Calculated properties

crystal & space group & theory & average volume per atom [Å³ per atom] \\
\hline
PdPS & Pbcn & r²SCAN+rVV10 & 18 \\
In4AgAu7Bi2Sb2 & Cm & r2SCAN meta-GGA & 23 \\